Simulation summary

## tetragonal Cs<sub>2</sub>SnCl<sub>3</sub>Br(100) [I4mm], 11.0 Å thick film
PBEsol+D3 results
IP: 4.63 eV

## In8AlGaP6Sb4 [C2]
DFT-PBEsol results
volume per atom: 27.7 Å3/atom

## hexagonal Zr<sub>4</sub>C<sub>2</sub>TeSe [P-6m2]
DFT-PBEsol results
remark: without LO-TO splitting
highest-frequency Γ mode without LO–TO splitting: 547 1/cm

## tetragonal zirconium gallium silicide (Zr<sub>4</sub>GaSi) [P4/mcc], (101) surface plane, 4.1 Å thick film
SevenNet-0 (machine-learned potential) results
surface energy σ: 1.67 J/m²

## tetragonal La-Ru-In compound LaRuIn<sub>5</sub> [P4/mmm], neutral interstitial Ru (Ru<sub>i</sub>), 28-atom cell, μ<sub>i</sub> = μ<sub>i</sub>(pure element)
PET-OMat-S (machine-learned potential) results
ΔE<sub>f</sub>: 1.10 eV

## TiFePd4 [Cmmm], neutral Pd vacancy (site 1 of 2), 36-atom cell
r2SCAN+rVV10 results
remark: doubtful
D(E) averaged from about 0.4 eV below to about 0.4 eV above E<sub>F</sub>: 0.640 states/eV per atom
spin polarization near the Fermi level: -43.00 %
M<sub>tot</sub> per cell: 17.56 μ_B
largest on-site spin moment: 3.169 μ_B

## tetragonal Mg-Y-Ag compound MgY<sub>3</sub>Ag<sub>4</sub> [P4/mmm], neutral Ag monovacancy (VAg), supercell of 32 atoms
DFT-HSE06 results
D(E) averaged from about 0.4 eV below to about 0.4 eV above E<sub>F</sub>: 0.605 states/eV per atom

## orthorhombic copper tin telluride (Cu<sub>2</sub>SnTe<sub>3</sub>) [Imm2]
DFT (LDA) results
D(E) averaged from about 0.4 eV below to about 0.4 eV above E<sub>F</sub>: 0.241 states/eV per atom

## RuRh2 [P-3m1], (11-20) surface, 6.7 Å film
DFT-r2SCAN results
vacuum work function: 4.41 eV

## MgCdZnO3 [P2/m], neutral Zn vacancy (site 1 of 2), 24-atom cell, from the pure elements
SevenNet-l3i5 (machine-learned potential) results
ΔE<sub>f</sub>: 3.27 eV

## monoclinic potassium scandium bismuth telluride (K<sub>2</sub>ScBiTe<sub>4</sub>) [P2/m], Pb dopant on a Bi site (PbBi), substituted fraction x = 1/4
mBEEF results
calculated widest band gap in the vicinity of the Fermi level: 1.642 eV
calculated energy gap between occupied and unoccupied states: 0.000 eV

## orthorhombic Nb-W compound NbW(010) [Cmmm], 6.8 Å thick film
rMS-RPBEl results
D(E) averaged from about 0.2 eV below to about 0.2 eV above E<sub>F</sub>: 0.982 states/eV per atom

## monoclinic scandium indium aluminum nitride (Sc<sub>3</sub>In<sub>2</sub>AlN<sub>6</sub>) [P2/m], Si dopant on an In site (SiIn), substituted fraction x = 1/4
DFT-PBEsol results
calculated widest band gap in the vicinity of the Fermi level: 0.760 eV
calculated energy gap between occupied and unoccupied states: 0.000 eV

## Co7NiCu4 [P3m1]
WC results
D(E) averaged from about 0.4 eV below to about 0.4 eV above E<sub>F</sub>: 0.863 states/eV per atom
spin polarization near the Fermi level: -42.87 %
largest on-site spin moment: 1.645 μ_B

## Au2Cu13 [P-1]
r2SCAN-L results
D(E) averaged from about 0.4 eV below to about 0.4 eV above E<sub>F</sub>: 0.292 states/eV per atom

## LaY3Sn4 [Cm]
DFT-r2SCAN results
mean bond length at the La site for 7-fold coordination: 3.293 angstrom
mean bond length at the Y site for 7-fold coordination: 3.267 angstrom

## orthorhombic barium gadolinium gold selenide (BaGdAuSe<sub>3</sub>) [Cmcm]
optPBE-vdW results
largest on-site spin moment: 6.723 μ_B

## tetragonal Pd-Ga-Sn compound Pd<sub>9</sub>GaSn<sub>2</sub> [I4mm], neutral Sn monovacancy (VSn) (site 2 of 2), 24-atom cell, μ<sub>i</sub> = μ<sub>i</sub>(pure element)
MACE-MPA-0 (machine-learned potential) results
ΔE<sub>f</sub>: 3.18 eV

## orthorhombic titanium cobalt phosphide (TiCoP) [Pnma]
DFT (LDA) results
remark: doubtful: it includes the strain energy of another functional's geometry
ΔH<sub>f</sub>: -1.26 eV/atom

## Ca4Cu3NiSi8 [C2/m]
DFT-PBEsol results
calculated VBM–CBM gap: 0.00 eV

## Nb7Mo [I4/mmm]
DFT-r2SCAN results
D(E) averaged from about 0.2 eV below to about 0.2 eV above E<sub>F</sub>: 1.255 states/eV per atom

## tetragonal lanthanum scandium palladium antimonide (La<sub>2</sub>ScPd<sub>4</sub>Sb<sub>3</sub>) [P-4m2], Ag dopant on a Pd site (AgPd) (site 2 of 3), 12.5% Ag-doped
DFT-r2SCAN results
length of lattice vector a: 4.463 angstrom
c-axis lattice parameter: 11.50 angstrom
mean distance between the dopant and its 4 nearest neighbours: 2.763 angstrom
per-atom volume change ΔV/V<sub>0</sub>: 0.898 %

## Sn2Ge3STe4 [Cm]
DFT-HSE06 results
calculated widest band gap in the vicinity of the Fermi level: 0.797 eV
calculated energy gap between occupied and unoccupied states: 0.797 eV

## monoclinic Ta<sub>4</sub>CN(010) [C2/m], 7.7 Å thick film
MACE-MPA-0 (machine-learned potential) results
surface energy σ: 2.72 J/m²

## monoclinic Ba<sub>2</sub>GeO<sub>2</sub>Te<sub>2</sub> [P2<sub>1</sub>/m]
DFT-PBEsol results
Hill shear modulus: 20.91 GPa
VRH Young's modulus: 53.18 GPa
Poisson's ratio (Hill): 0.272
polycrystalline longitudinal elastic wave velocity v<sub>l</sub>: 3.350 km s⁻¹
transverse sound velocity v<sub>t</sub> of the polycrystalline aggregate: 1.875 km s⁻¹

## Ga7AlTe4Se4 [P3m1], Ge substituting for Ga (site 5 of 7), 1 in 21
MACE-MPA-0 (machine-learned potential) results
remark: doubtful: it includes the strain energy of another functional's geometry
substitution energy: 0.56 eV

## Y3NiIn3Si2 [P31m], neutral Si interstitial, 27-atom cell, from the pure elements
OFR2 results
remark: doubtful: it includes the strain energy of another functional's geometry
ΔE<sub>f</sub>: 2.19 eV

## monoclinic HfPt<sub>2</sub>S<sub>3</sub>Se<sub>3</sub> [Cm], ultrathin sheet, 2-layer stack
rVV10 results
remark: doubtful
IP: 5.67 eV

## rhombohedral In<sub>4</sub>Al<sub>3</sub>P<sub>6</sub>As [R3m], Hg dopant on an In site (HgIn) (site 1 of 4), substituted fraction x = 1/12
DFT-HSE06 results
remark: doubtful: it includes the strain energy of another functional's geometry
substitution energy: 1.82 eV

## orthorhombic lanthanum zinc gallium germanide (LaZn<sub>2</sub>GaGe) [Imm2], (010) surface plane, 8.6 Å thick film
DFT-HSE06 results
remark: doubtful: it includes the strain energy of another functional's geometry
surface energy σ: 0.89 J/m²

## trigonal molybdenum vanadium carbide (MoVC<sub>2</sub>) [P-3m1]
PET-OMat-S (machine-learned potential) results
volume per atom: 9.9 Å3/atom

## orthorhombic Pu (plutonium) [Fddd], (010) surface plane, 12.4 Å thick film
DFT-PBEsol results
vacuum work function: 3.27 eV